Formula & Space group & observed & Method & Remark & Formation enthalpy [eV/atom] \\
\hline
orthorhombic Ca$_4$Ni$_6$WO$_{16}$ & Fmm2, #42 & - & PBE+U & - & -1.7 \\
trigonal PbSi$_5$C$_6$ & P3m1, #156 & - & DFT (PBEsol) & - & 0.2 \\
orthorhombic cobalt ditelluride & Pnnm, #58 & formation enthalpy = -19.5 kcal/mol (measured at 603-723 K, corrected to 298 K with estimated heat capacity change, emf cell) & DFT (LDA) & doubtful: it includes the strain energy of another functional's geometry & -0.3 \\
VTa & R-3m & - & DFT (PBEsol) & - & 0.3 \\
triclinic In$_7$As$_3$PSb$_3$ & P1, #1 & - & DFT (PBE) & - & -0.2 \\
cubic NiFe$_3$N & Pm$\bar{3}$m, #221 & - & MACE-MPA-0 (machine-learned potential) & - & -0.1 \\
WTaS3Se & Pm & - & PBE+D3(BJ) & - & -1.0 \\
rhombohedral SbBPAs & R3m, #160 & - & DFT (LDA) & - & 0.0 \\